DFT results

1. ZrO2 (polar orthorhombic Pca2₁) doped with Sr on 6.25% of the cation sublattice and charge-balanced by vacancies on 3.12% of O sites, (111) film, -2% biaxial strain, one Zr30Sr2O62 SQS: r2SCAN+rVV10 (remark: not checked against measurements) mean strain-clamped static permittivity, electronic plus ionic 26.8, clamped out-of-plane dielectric constant of the film (static) 30.0, direction-averaged optical permittivity 4.92, long-axis (a) static dielectric constant, strain-clamped 21.7, static relative permittivity ε_r along the b axis at constant strain 24.6, ε_c at fixed strain (static, polar axis) 34.1
2. monoclinic (P21/c) HfO2 with Y on 12.5% of the cation sites and compensating vacancies on 3.12% of the O sites, with the dopants filling adjacent cation planes in turn, normal to the polar phase's a axis, no external stress, supercell composition Hf28Y4O62: HSE mean strain-clamped static permittivity, electronic plus ionic 16.6, smallest principal component of the clamped static dielectric tensor 14.2, middle principal static relative permittivity at fixed strain 17.2, largest principal static relative permittivity ε^S 18.4
3. Pca21-phase HfO2 doped with 6.25% Gd and 3.12% Ti (cation-site basis) and containing 1.56% compensating O vacancies (O-site basis), unstressed, disorder represented by a single Hf29Gd2TiO63 quasirandom cell: HSE mean strain-clamped static permittivity, electronic plus ionic 23.1, long-axis (a) static dielectric constant, strain-clamped 19.1, static relative permittivity ε_r along the b axis at constant strain 23.6, ε_c at fixed strain (static, polar axis) 26.5
4. monoclinic (P21/c) Hf0.5Zr0.5O2 with Ba on 3.12% of the cation sites and compensating vacancies on 1.56% of the O sites, clamped to the polar phase's (001) plane at 0% biaxial strain, in its own lowest orientation, one quasi-random Zr16Hf15BaO63 cell: DFT-LDA (remark: not checked against measurements) mean strain-clamped static permittivity, electronic plus ionic 18.7, static κ normal to the film at fixed strain, long axis out-of-plane, 2-fold axis in-plane 15.8, direction-averaged optical permittivity 5.16, smallest principal component of the clamped static dielectric tensor 15.4, middle principal static relative permittivity at fixed strain 20.1, largest principal static relative permittivity ε^S 20.6
5. tetragonal (P42/nmc) ZrO2 with Ce on 6.25% of the cation sites, with the dopants filling adjacent cation planes in turn, normal to the polar phase's b axis, stress-free, Zr30Ce2O64 cell: DFT-LDA (remark: the same calculation in r2SCAN+rVV10 missed its lab check) mean strain-clamped static permittivity, electronic plus ionic 39.1, smallest principal component of the clamped static dielectric tensor 21.9, middle principal static relative permittivity at fixed strain 47.3, largest principal static relative permittivity ε^S 48.2
6. perovskite-phase BaSnO3, (110) film at 0% biaxial strain, space group Pm-3m, pseudocubic axes a ≤ b, single domain at 0 K and fixed strain: r2SCAN+rVV10 with PBEsol's Born charges and ε∞ (remark: not checked against measurements) mean static dielectric constant ε_0 18.3, out-of-plane static κ 18.2, ε_s along a 18.3, static dielectric constant along b 18.3, total (ionic + electronic) dielectric constant in the c direction 18.4
7. monoclinic (P21/c) Hf0.5Zr0.5O2 with Mg on 3.12% of the cation sites and W on 3.12% of the cation sites, stress-free, one quasi-random Hf15Zr15MgWO64 cell: r2SCAN+rVV10 mean strain-clamped static permittivity, electronic plus ionic 19.0, smallest principal component of the clamped static dielectric tensor 15.5, middle principal static relative permittivity at fixed strain 20.0, largest principal static relative permittivity ε^S 21.6
8. (Gd, Nb) co-doped monoclinic ZrO2 (P21/c) with 6.25% Gd and 6.25% Nb on the cation sites, unstressed, disorder represented by a single Zr28Gd2Nb2O64 quasirandom cell: r2SCAN+rVV10 mean strain-clamped static permittivity, electronic plus ionic 20.9, smallest principal component of the clamped static dielectric tensor 16.6, middle principal static relative permittivity at fixed strain 22.2, largest principal static relative permittivity ε^S 23.8
9. tetragonal (P42/nmc) ZrO2 with Zn on 3.12% of the cation sites and compensating vacancies on 1.56% of the O sites, clamped to the polar phase's (111) plane at +2% biaxial strain, in its own lowest orientation, one quasi-random Zr31ZnO63 cell: r²SCAN (remark: the same calculation in r2SCAN+rVV10 missed its lab check; the tetragonal cell is distorted, and is tetragonal only on average) mean strain-clamped static permittivity, electronic plus ionic 35.0, clamped out-of-plane static dielectric constant, with the fourfold axis tilted about 55° from the normal 30.3, smallest principal component of the clamped static dielectric tensor 20.3, middle principal static relative permittivity at fixed strain 37.9, largest principal static relative permittivity ε^S 46.8
10. P21/c HfO2, film constrained in plane to the (101) net of the polar phase, biaxially strained by 0%, in its own energetically favored orientation: r2SCAN+rVV10 (remark: not checked against measurements; the monoclinic phase is strongly distorted; linear only in small fields; functionals disagree widely) mean strain-clamped static permittivity, electronic plus ionic 242.8, static permittivity normal to the film (at fixed strain, with its long axis at about 45° to the film's normal, its twofold axis in the film's plane and the normal within its acute angle) 129.8, smallest principal component of the clamped static dielectric tensor 16.1, middle principal static relative permittivity at fixed strain 29.1, largest principal static relative permittivity ε^S 683.2
11. tetragonal HfO2:Ce (P42/nmc, Ce at 12.5% of cations), Hf28Ce4O64 SQS supercell, one configuration, matched to the polar phase's (001) plane at +2% biaxial strain, own lowest-energy orientation: r²SCAN (remark: the same calculation in r2SCAN+rVV10 missed its lab check; the tetragonal cell is distorted, and is tetragonal only on average) mean strain-clamped static permittivity, electronic plus ionic 19.3, clamped static out-of-plane κ for a fourfold axis lying in the film plane 21.0, smallest principal component of the clamped static dielectric tensor 15.0, middle principal static relative permittivity at fixed strain 20.8, largest principal static relative permittivity ε^S 22.2
12. Mo-doped polar orthorhombic (Pca2_1) Hf0.5Zr0.5O2 with Mo on 12.5% of the cation sites and compensating vacancies on 6.25% of the cation sites, unstressed, disorder represented by a single Zr14Hf12Mo4O64 quasirandom cell: GGA-PBEsol mean strain-clamped static permittivity, electronic plus ionic 29.0, long-axis (a) static dielectric constant, strain-clamped 25.0, static relative permittivity ε_r along the b axis at constant strain 29.1, ε_c at fixed strain (static, polar axis) 33.0
13. monoclinic Hf0.5Zr0.5O2 (P21/c) with Al on 6.25% of its metal sites, 1.56% of its O sites vacant as charge compensation and an extra 1.56% vacant without it, unstressed, disorder represented by a single Hf15Zr15Al2O62 quasirandom cell: DFT-LDA (remark: not checked against measurements) mean strain-clamped static permittivity, electronic plus ionic 18.8, direction-averaged optical permittivity 5.36, smallest principal component of the clamped static dielectric tensor 15.5, middle principal static relative permittivity at fixed strain 19.9, largest principal static relative permittivity ε^S 21.0
14. tetragonal (P42/nmc) ZrO2 with Al on 6.25% of the cation sites and W on 3.12% of the cation sites, stress-free, one quasi-random Zr29Al2WO64 cell: DFT-LDA (remark: the same calculation in r2SCAN+rVV10 missed its lab check; the tetragonal cell is distorted, and is tetragonal only on average) mean strain-clamped static permittivity, electronic plus ionic 39.1, smallest principal component of the clamped static dielectric tensor 20.1, middle principal static relative permittivity at fixed strain 44.6, largest principal static relative permittivity ε^S 52.6
15. HfO2 (polar orthorhombic Pca2₁) doped with Fe on 12.5% of the cation sublattice and charge-balanced by vacancies on 3.12% of O sites, unstressed, disorder represented by a single Hf28Fe4O62 quasirandom cell: r²SCAN mean strain-clamped static permittivity, electronic plus ionic 23.5, long-axis (a) static dielectric constant, strain-clamped 20.2, static relative permittivity ε_r along the b axis at constant strain 23.9, ε_c at fixed strain (static, polar axis) 26.3
16. lead-doped tetragonal HfO2 (space group P42/nmc) with Pb on 6.25% of its cation sites and compensating vacancies on 3.12% of its O sites, unstressed, disorder represented by a single Hf30Pb2O62 quasirandom cell: GGA-PBEsol (remark: the same calculation in r2SCAN+rVV10 missed its lab check; the tetragonal cell is distorted, and is tetragonal only on average) mean strain-clamped static permittivity, electronic plus ionic 28.7, smallest principal component of the clamped static dielectric tensor 25.5, middle principal static relative permittivity at fixed strain 28.5, largest principal static relative permittivity ε^S 32.2
17. tetragonal ZrO2:Ge (P42/nmc, Ge at 6.25% of cations), Zr30Ge2O64 SQS supercell, one configuration, matched to the polar phase's (001) plane at 0% biaxial strain, own lowest-energy orientation: r²SCAN (remark: the same calculation in r2SCAN+rVV10 missed its lab check; the tetragonal cell is distorted, and is tetragonal only on average) mean strain-clamped static permittivity, electronic plus ionic 37.2, clamped static out-of-plane κ for a fourfold axis lying in the film plane 44.7, smallest principal component of the clamped static dielectric tensor 18.4, middle principal static relative permittivity at fixed strain 42.9, largest principal static relative permittivity ε^S 50.4
18. SrTiO3 (perovskite, 8 f.u. cell, 3 Ca in place of Sr), one quasi-random cell, stress-free, space group Pm, pseudocubic axes a ≤ b ≤ c, single domain at 0 K and fixed strain: GGA-PBEsol (remark: the same calculation in r2SCAN+rVV10 missed its lab check; the perovskite cell's tilts and polarity may come from its cation order; a very soft mode makes the permittivity uncertain along one axis; the cell is polar, so this may be a frozen ferroelectric's response; omits the quantum motion that keeps real SrTiO3 non-polar) mean static dielectric constant ε_0 325, ε_s along a 700, static dielectric constant along b 183, total (ionic + electronic) dielectric constant in the c direction 94.6
19. oxygen-deficient Ga-doped rutile TiO2 (2 Ti-site Ga and 1 O vacancy in 8 f.u.), most stable candidate in the search, 0% biaxially strained (001) layer with Cm symmetry, rutile prototype axes with b ≥ a, monodomain at 0 K with no strain relaxation: r2SCAN+rVV10 with PBEsol's Born charges and ε∞ (remark: this method missed its lab check; functionals disagree on whether it's polar; undoped rutile TiO2 comes out much too soft) mean static dielectric constant ε_0 217, out-of-plane static κ 55.2, ε_s along a 298, static dielectric constant along b 298, total (ionic + electronic) dielectric constant in the c direction 55.2
20. Sm-doped m-ZrO2 (P21/c), 18.8 cat% Sm, with 4.69% compensating O vacancies, unstressed, disorder represented by a single Zr26Sm6O61 quasirandom cell: DFT-LDA mean strain-clamped static permittivity, electronic plus ionic 19.0, smallest principal component of the clamped static dielectric tensor 16.8, middle principal static relative permittivity at fixed strain 19.5, largest principal static relative permittivity ε^S 20.7
21. Sc,F-codoped polar orthorhombic Hf0.5Zr0.5O2 (Pca2₁) with Sc on 6.25% of cation sites and F on 3.12% of anion sites, unstressed, disorder represented by a single Hf15Zr15Sc2O62F2 quasirandom cell: r²SCAN mean strain-clamped static permittivity, electronic plus ionic 23.0, long-axis (a) static dielectric constant, strain-clamped 20.1, static relative permittivity ε_r along the b axis at constant strain 24.4, ε_c at fixed strain (static, polar axis) 24.4
22. tetragonal P42/nmc phase of Hf0.5Zr0.5O2 with La (3.12% of cation sites) and Ga (3.12% of cation sites), charge-balanced by vacancies on 1.56% of the O sublattice, unstressed, disorder represented by a single Hf15Zr15LaGaO63 quasirandom cell: GGA-PBEsol (remark: the same calculation in r2SCAN+rVV10 missed its lab check; the tetragonal cell is distorted, and is tetragonal only on average; the cell is held, and may deform if free; linear only in small fields) mean strain-clamped static permittivity, electronic plus ionic 47.7, smallest principal component of the clamped static dielectric tensor 21.8, middle principal static relative permittivity at fixed strain 50.1, largest principal static relative permittivity ε^S 71.2
23. ZrO2 (polar orthorhombic Pca2₁) doped with Gd on 6.25% of the cation sublattice and charge-balanced by vacancies on 1.56% of O sites, (111) film, 0% biaxial strain, one Zr30Gd2O63 SQS: r2SCAN+rVV10 (remark: not checked against measurements) mean strain-clamped static permittivity, electronic plus ionic 26.7, clamped out-of-plane dielectric constant of the film (static) 25.9, direction-averaged optical permittivity 4.98, long-axis (a) static dielectric constant, strain-clamped 21.3, static relative permittivity ε_r along the b axis at constant strain 27.1, ε_c at fixed strain (static, polar axis) 31.7
24. tetragonal HfO2:Si (P42/nmc, Si at 6.25% of cations), Hf30Si2O64 SQS supercell, one configuration, matched to the polar phase's (111) plane at +2% biaxial strain, own lowest-energy orientation: GGA-PBEsol (remark: the same calculation in r2SCAN+rVV10 missed its lab check; the tetragonal cell is distorted, and is tetragonal only on average) mean strain-clamped static permittivity, electronic plus ionic 28.5, clamped out-of-plane static dielectric constant, with the fourfold axis tilted about 55° from the normal 27.9, smallest principal component of the clamped static dielectric tensor 21.8, middle principal static relative permittivity at fixed strain 30.4, largest principal static relative permittivity ε^S 33.3
25. a (001) superlattice of perovskite SrTiO3 and BaZrO3, 1 and 1 cation planes in turn, stress-free, space group Pc, pseudocubic axes a ≤ b, single domain at 0 K and fixed strain: DFT-LDA (remark: the same calculation in r2SCAN+rVV10 missed its lab check; the cell is polar, so this may be a frozen ferroelectric's response; omits the quantum motion that keeps real SrTiO3 non-polar) mean static dielectric constant ε_0 44.0, out-of-plane static relative permittivity 48.5, ε_s along a 41.7, static dielectric constant along b 41.7, total (ionic + electronic) dielectric constant in the c direction 48.5
26. perovskite-phase CaZrO3, -2% biaxial strain in the (110) film plane, Pnma symmetry, pseudocubic axes a ≤ b, one domain, cell shape and volume fixed, 0 K: r2SCAN+rVV10 with PBEsol's Born charges and ε∞ (remark: not checked against measurements) mean static dielectric constant ε_0 30.8, out-of-plane static κ 29.3, ε_s along a 28.6, static dielectric constant along b 28.6, total (ionic + electronic) dielectric constant in the c direction 35.1
27. m-phase HfO2 (P21/c), W dopant at 12.5% of cation sites, compensating cation vacancies at 6.25% of cation sites, unstressed, disorder represented by a single Hf26W4O64 quasirandom cell: r2SCAN+rVV10 mean strain-clamped static permittivity, electronic plus ionic 18.2, smallest principal component of the clamped static dielectric tensor 15.8, middle principal static relative permittivity at fixed strain 18.7, largest principal static relative permittivity ε^S 20.1
28. Hf0.5Zr0.5O2 (polar orthorhombic Pca2₁) doped with Mg on 6.25% of the cation sublattice and charge-balanced by vacancies on 3.12% of O sites, (111) film, 0% biaxial strain, one Hf15Zr15Mg2O62 SQS: DFT-LDA (remark: not checked against measurements) mean strain-clamped static permittivity, electronic plus ionic 23.3, clamped out-of-plane dielectric constant of the film (static) 24.2, direction-averaged optical permittivity 5.16, long-axis (a) static dielectric constant, strain-clamped 19.8, static relative permittivity ε_r along the b axis at constant strain 24.1, ε_c at fixed strain (static, polar axis) 26.0
29. polar Pca2₁ phase of HfO2 with 6.25 cat.% C, unstressed, disorder represented by a single Hf30C2O64 quasirandom cell: r²SCAN mean strain-clamped static permittivity, electronic plus ionic 20.5, long-axis (a) static dielectric constant, strain-clamped 18.5, static relative permittivity ε_r along the b axis at constant strain 20.8, ε_c at fixed strain (static, polar axis) 22.1
30. Yb-doped m-ZrO2 (P21/c), 6.25 cat% Yb, with 1.56% compensating O vacancies, unstressed, disorder represented by a single Zr30Yb2O63 quasirandom cell: r²SCAN mean strain-clamped static permittivity, electronic plus ionic 19.7, smallest principal component of the clamped static dielectric tensor 16.5, middle principal static relative permittivity at fixed strain 20.7, largest principal static relative permittivity ε^S 22.1
31. tetragonal (P42/nmc) ZrO2 with Tm on 18.8% of the cation sites and compensating vacancies on 4.69% of the O sites, stress-free, one quasi-random Zr26Tm6O61 cell: GGA-PBEsol (remark: the same calculation in r2SCAN+rVV10 missed its lab check; nearer to cubic than to tetragonal) mean strain-clamped static permittivity, electronic plus ionic 35.0, smallest principal component of the clamped static dielectric tensor 32.4, middle principal static relative permittivity at fixed strain 35.2, largest principal static relative permittivity ε^S 37.2
32. Ruddlesden-Popper phase Sr4Ti3O10, (001) film at +2% biaxial strain, space group Aea2, the ideal Ruddlesden-Popper cell's axes a ≤ b, single domain at 0 K and fixed strain: DFT-LDA (remark: the same calculation in r2SCAN+rVV10 missed its lab check; the cell is polar, so this may be a frozen ferroelectric's response) mean static dielectric constant ε_0 80.0, out-of-plane static κ 28.5, ε_s along a 106, static dielectric constant along b 106, total (ionic + electronic) dielectric constant in the c direction 28.5